First-principles data

[RPBE//r²SCAN+rVV10] Ge(100)-(2×1):H,OH (one OH and one H per dimer, every OH on the same side of the row) after substituting Cl for 1.6 OH per nm², reaction OH(surface) + HCl(g) → Cl(surface) + H2O(g), 1.28 nm² supercell (remark: r2SCAN+rVV10 missed its lab check on metals): integral reaction energy at this coverage, averaged from zero coverage = -0.59 eV, avg. reaction energy, initial coverage 0.8 nm⁻², final coverage as stated = -0.62 eV